Compound; Space group; System; Theory; Remark; Result
KTlLiRhF6; #216; -; vdW-DF-C09; -; "VRH shear modulus G 27.00 GPa; Young's modulus (Voigt–Reuss–Hill average) 69.74 GPa; largest normal-mode wavenumber at the simulation cell's Brillouin-zone center 526.4 cm^-1; νH 0.292; longitudinal wave speed cL in a polycrystal 3.982 km/s; vt (polycrystal) 2.160 km/s"
Th5Pb3; #193; Mg_{Pb} center, 1 in 12; SevenNet-0 (machine-learned potential); -; ΔE_sub 0.89 eV
Sr2Pb(001) surface; #62; 15.1 Å film; DFT-r2SCAN; -; "average nearest-neighbor distance 3.369 Å; distance between the top and bottom atomic planes of the slab 13.37 Å; min. internuclear distance 3.327 Å"
CrPd2Au6; C2/m; -; DFT-r2SCAN; not the ground state; E_form -0.11 eV per atom
Y4Ni2SnGe4; #2; Ga_{Ge} center (8-fold site), 1 in 12; SG4; -; density of electronic states g(E) within roughly 0.4 eV on either side of the Fermi level 0.478 states/eV per atom
CoPt4Cu5(001) surface; #2; 11.3 Å film; DFT-HSE06; -; magnetic moment per atom 0.30 μB per atom
ZrMo2Se4Te2; #8; atomically thin sheet, 1 layer; vdW-DF3-opt1; doubtful: the gap is so narrow that the bands may be crossed or inverted; calculated bandgap 0.04 eV
IrPt8; #139; -; r2SCAN+SOC; doubtful: it includes the strain energy of another functional's geometry; E_form 0.04 eV per atom
Zn6S4SeTe; #8; v_{S}⁰ center (site 2 of 4), 36-atom cell; DFT-r2SCAN; -; "mean radial shift ⟨Δr⟩ of the defect's first neighbours (negative if inward) -0.082 Å; maximum atomic displacement in the host lattice 0.686 Å"
chalcopyrite CuGaSe2; -; Ta_{Ga} center, 1 in 10; DFT-HSE06; doubtful: it includes the strain energy of another functional's geometry; ΔE_sub 1.76 eV
TiNbMnRu; #216; -; r2SCAN+rVV10; -; E_form -0.38 eV per atom
NaHgPS4; I-4; (100) surface, 9.5 Å film; DFT-r2SCAN; doubtful: the cells may differ in a second way, such as a distortion that only some of them made, so their differences needn't come from the stated change; E_vac − E_VBM 5.90 eV
ZrTa2Si2; #127; -; DFT-HSE06; -; density of electronic states g(E) within roughly 0.4 eV on either side of the Fermi level 0.223 states/eV per atom
Sn6Ge5Si; #156; v_{Ge}⁰ center (site 2 of 5), 36-atom cell, from the pure elements; DFT-r2SCAN; -; formation energy E_f 0.36 eV
TiVSn2S8; #10; atomically thin sheet, 2 layers; TM; doubtful: the cells may differ in a second way, such as a distortion that only some of them made, so their differences needn't come from the stated change; work function Φ 6.02 eV
Sr3Mg2Cu2As4; #164; In_{Mg} center, 1 in 8; r2SCAN+SOC; doubtful: it includes the strain energy of another functional's geometry; ΔE_sub 1.82 eV
Mg2CuAs2O8; #2; v_{O}⁰ center (site 1 of 4), 26-atom cell; DFT-r2SCAN; -; maximum atomic displacement in the host lattice 0.351 Å
PdNi; C2/m; (001) surface, 8.6 Å film; MEAM (force field); -; γ_surf 1.78 J/m^2
SiO2; #19; Li_{Si} center (site 1 of 2), 1 in 8; DFT (LDA); doubtful: it includes the strain energy of another functional's geometry; ΔE_sub 11.22 eV
Sr2La4Sn3O2; #139; -; MACE-MPA-0 (machine-learned potential); -; "VRH shear modulus G 23.61 GPa; Young's modulus (Voigt–Reuss–Hill average) 60.88 GPa; elastic modulus C11 75.34 GPa; elastic modulus C12 46.24 GPa; elastic modulus C13 28.45 GPa; elastic modulus C33 77.36 GPa"
Ag2ZnF5; Cmcm; (001) surface, 15.9 Å film; DFT-HSE06; doubtful: it includes the strain energy of another functional's geometry; γ_surf 0.22 J/m^2
Cs4Pd2TeSe3; Pm; -; DFT-PBEsol; -; "vt (polycrystal) 1.368 km/s; Debye temperature from elastic constants 142.7 K"
Zn3Al; #123; -; BLYP; -; density of electronic states g(E) within roughly 0.4 eV on either side of the Fermi level 0.314 states/eV per atom
LuCuO2; #194; Ti_{Lu} center, 1 in 8; DFT-HSE06; doubtful: it includes the strain energy of another functional's geometry; ΔE_sub 1.83 eV